AgInTeS (Cc, No. 9) was studied in r2SCAN+rVV10, where its mean Bader atomic volume of silver equals 23.8 Å³, its mean Bader atomic volume of indium equals 21.6 Å³, its mean Bader atomic volume of tellurium equals 40.1 Å³ and its mean Bader atomic volume of sulfur equals 28.2 Å³.

La<sub>3</sub>YAl<sub>2</sub> (Pmc2<sub>1</sub>, No. 26) was studied in DFT (r2SCAN), where its density of electronic states at ε<sub>F</sub> equals 0.96 per eV per atom.